amorphous SiO<sub>2</sub> (densified), one CO2 molecule by r2SCAN on r2SCAN+rVV10 geometries (remark: not checked against measurements; the glass is a bond-switching model; in some cells a lower path may be missing) → gas permeation barrier, taken as the maximum insertion energy along the easiest path through the glass with respect to the free gas (median of 5 supercells) 2.43 eV, median E<sub>a</sub> for diffusion (highest transition state on the easiest route through the glass vs. the most stable site, n = 5 cells) 2.15 eV
neutral He atom interacting with a neutral La atom in vacuum, lowest-lying state found, unrestricted orbitals by scalar-relativistic CCSD(T) (remark: unlike r2SCAN's) → net unpaired electron count at an internuclear distance of 1.4 Å 1, net unpaired electron count at an internuclear distance of 1.5 Å 1, net unpaired electron count at an internuclear distance of 1.6 Å 1, net unpaired electron count at an internuclear distance of 1.8 Å 1, net unpaired electron count at an internuclear distance of 2 Å 1, net unpaired electron count at an internuclear distance of 2.2 Å 1